crystal; symmetry; system; functional; remark; result
WTiSn2S8; C2/m; neutral hydrogen at an interstitial site, 24-atom cell, from the pure elements; HSE06; doubtful: it includes the strain energy of another functional's geometry; ΔE_f 2.66 eV
HHgOF; P212121; Zn substituting for Hg, 1 in 8; HSE06+D3(BJ); -; substitutional energy -2.48 eV